## RuIn$_{3}$, (100)-oriented slab, thickness: approx. 7 Å
BEEF-vdW results
density of states within about 0.2 eV of the Fermi level: 0.530 states/eV per atom